Computed values

When the 13 O atoms (those within 4 Å of the defect) at an O vacancy (charge 0; the missing O was bonded to 2 In and 2 Zn; nearest metals In at 1.6 Å, In at 1.8 Å, Zn at 2.3 Å, Zn at 2.5 Å and Zn at 3.2 Å) in amorphous In-Ga-Zn-O (In:Ga:Zn = 3:1:1) is calculated with r2SCAN (remark: not checked against measurements; a learned potential made the glass; includes a lasting rearrangement of the glass), the mean initial-state ΔE<sub>B</sub>(O 1s) relative to the same atoms with no defect is 0.16 eV.
We ran HSE06 on r2SCAN geometries on a hydroxyl's O at interstitial H (charge +1) in amorphous In-Ga-Zn-O (In:Ga:Zn = 2:2:1) (remark: such values missed their lab check; a learned potential made the glass; some sites include a lasting rearrangement of the glass) and found that its average absolute quadrupolar coupling constant C_Q of O-17, 4 sites bonded to 3 In is 4.31 MHz.
We ran harmonic transition-state theory on r2SCAN+rVV10//rev-vdW-DF2 on the reaction Al(N(CH3)2)3* → Al(N(CH3)2)2* + N(CH3)2* on Al-terminated θ-CuAl2(001) precovered with 3.3 (Cp) per nm² (surface cell area 1.83 nm²) (remark: the same calculation in rev-vdW-DF2 missed its lab check on clean surfaces' barriers; the surface itself rearranges; the layer rearranges into a higher form than its reference, and a lower one may exist; the search may have missed a lower arrangement of the layer; may be too fast, as any rise to the separated fragments isn't counted) and found that its log₁₀ of the forward rate constant k<sub>f</sub> (s⁻¹) at 200 °C is -9.6, its log₁₀ of the forward rate constant k<sub>f</sub> (s⁻¹) at 300 °C is -6.1, its log₁₀ of the forward rate constant k<sub>f</sub> (s⁻¹) at 400 °C is -3.6 and its log10 of the reactive sticking probability at 300 °C, assuming no blocking by the layer is -15.1.
When interstitial O in amorphous InGaZnO4 (at a site where it rests at charge 0 as a peroxide ion, with O bonded to Ga at 1.87 Å, Zn at 2.24 Å, and O bonded to Zn at 2.02 Å, Zn at 2.17 Å, In at 2.31 Å, Fermi level at the conduction band minimum, against ½O2) is calculated with HISS (remark: a learned potential made the glass; not checked against measurements, and a related check on crystals missed; one site in one model; includes a lasting rearrangement of the glass), the formation energy in charge state 0 is 0.93 eV.
When Ru-site Ir in RuSi (Pm-3m, cubic) (element-rich limits at μ<sub>i</sub> = μ<sub>i</sub>(pure element) or where a vacancy formation energy reaches zero, other compounds neglected) is calculated with PBEsol on r2SCAN geometries (remark: not checked against measurements), the defect formation energy of dissolved Ir, Ru-rich chemical potentials, bulk Ir reference is -0.01 eV and the defect formation energy of dissolved Ir, Si-rich chemical potentials, bulk Ir reference is -0.93 eV.
We ran ωB97M-V/SMD//B3LYP-D4 on the second transition state in the aqueous cleavage of the Ge-Ge bond of GeH(GeH3)2-GeH3 (a cluster model of germanium) by OH⁻ with N(CH3)4⁺ (3 further explicit waters, etchant at 1 mol/L, its parts already together, direct path with no adduct; at this point: H transfer) and found that its net atomic charge of the germanium centre from intrinsic atomic orbitals is 0.56 e and its IAO charge on the leaving Ge is -0.06 e.
We ran r2SCAN with HSE06 band edges on Ta-site Pt in B-Ta<sub>2</sub>O<sub>5</sub> (remark: a further charge may be stable) and found that its lower limit of the stable charge states is -5 e.
When one additional B atom incorporated in an amorphous Ta<sub>2</sub>N matrix (zero-point energy omitted, average of the model structures) is calculated with r2SCAN (remark: not checked against measurements; a most stable site has a host atom moved to another place, and a lower one may have been missed; an unconverged hop may be higher; a site's energy may be too low, if the glass itself settled; for H in metallic glasses such barriers are mostly above the measured ones; a learned potential made the glass), the activation energy for diffusion Q<sub>d</sub> is 3.36 eV.
We ran r2SCAN with HSE06 band edges on an Ar interstitial in zinc-blende ZnS (F-43m, cubic) (remark: the carriers may be the host's own; a lower state may be missing; the host's gap may be too narrow) and found that its transition level (+2/0) above E<sub>v</sub> is 1.14 eV and its transition level (+2/0) below E<sub>c</sub> is 2.24 eV.
We ran DD-r2SCAN on Si-site P next to a missing Si atom in 4H-SiC (most favourable atomic arrangement for each defect charge) (remark: the spin is unsure; its two charges lie on unlike sites or axes; not checked against measurements) and found that its acceptor level (0/-1) above E<sub>v</sub> is 1.99 eV, its pressure coefficient of the (0/-1) charge transition level with respect to the valence band edge is 5 meV/GPa and its d(E<sub>C</sub> − E<sub>T</sub>)/dp, 0/-1 level is -2 meV/GPa.
We ran r2SCAN on the recoil ejection of Mg from the surface of pristine MgO(100) (velocity given to the Mg atom at 50° from the outward normal, random unshadowed azimuth, Mg-O bonds to the surface: 5, 0.04 Å beneath the highest atom, 1.41 nm² cell, T = 0 K) and found that its ⟨d(Mg-O)⟩ to the surface before the kick is 2.10 Å, its net atomic charge from Bader analysis of the Mg atom about to be kicked is 1.67 e and its mean Bader charge ⟨q_O⟩ of its bonding partners before the recoil is -1.67 e.
When the reaction Si-H + NH3 → Si-NH2 + H2 of one molecule with one Si-H bond in silicon-rich hydrogenated amorphous silicon nitride (SiN:H) with 13% H (modelled as Si52N56H16) (at one 1.49 Å bond picked for a low transition state, with the attacked Si bonded to 2 H and 2 N, and the leaving H to 1 Si) is calculated with r2SCAN+rVV10 (remark: barely checked against measurements; the glass is a bond-switching model; other bonds change too; probably about 0.2 eV too low, to judge by coupled cluster on molecules), the ΔE‡ (relative to the separated gas molecule and glass) is 0.73 eV and the activation energy relative to the molecule's lowest-energy state next to the bond is 1.00 eV.
When the reaction HF(g) → F(surface) + 1/2 H2(g) on initially bare cubic TaN(100), after adsorbing 10.4 F per nm² (0.77 nm² cell) is calculated with RPBE//r2SCAN+rVV10 (remark: not checked against measurements; r2SCAN+rVV10's magnetism here may be an artefact; the starting surface has a lower form), the cumulative average reaction energy up to this coverage, starting from zero is -1.40 eV.
When the etch step PF3(g) → F (on 1 Si) + PF2 (on 1 N and 1 Si) (PF3 breaking its P-F bond) on clean (0001)-oriented β-Si<sub>3</sub>N<sub>4</sub> surface (1.50 nm² surface cell) is calculated with rev-vdW-DF2//r2SCAN+rVV10 (remark: not checked against measurements; the adsorbed state is a chemically bound adduct; the path starts from an adduct; the surface is metastable, as it has a lower form), the ΔE<sub>ads</sub> prior to reaction (< 0 when bound) is -1.47 eV.
We ran LAK on r2SCAN geometries on an O atom (bonded to 2 Ga and 2 Zn; 3.38 Å from the defect) at an O vacancy (charge +2; the missing O was bonded to 2 Ga and 1 Zn; nearest metals Ga at 1.6 Å, Ga at 2.0 Å, Zn at 2.4 Å, Ga at 3.3 Å and Zn at 3.3 Å) in amorphous In-Ga-Zn-O (In:Ga:Zn = 1:3:6) (remark: such values missed their lab check; a learned potential made the glass; includes a lasting rearrangement of the glass) and found that its ¹⁷O QCC (C_Q) is 1.51 MHz.
We ran r2SCAN molecular dynamics on one impact of a neutral 25 eV Kr atom on single-layer WSe<sub>2</sub> (normal impact, line of incidence missing the top Se by 0.51 Å and the W 1.7 Å below the top by 1.48 Å, substrate at 0 K, z measured downward from the highest host atom, z < 0 above) (remark: one trajectory, not a mean) and found that its kinetic energy carried by the projectile 1.3 fs into the trajectory is 25.02 eV, its kinetic energy carried by the projectile 9.8 fs into the trajectory is 24.94 eV, its kinetic energy carried by the projectile 18.5 fs into the trajectory is 24.13 eV, its kinetic energy carried by the projectile 27.4 fs into the trajectory is 19.64 eV, its kinetic energy carried by the projectile 38.8 fs into the trajectory is 6.17 eV and its kinetic energy carried by the projectile 41.7 fs into the trajectory is 4.07 eV.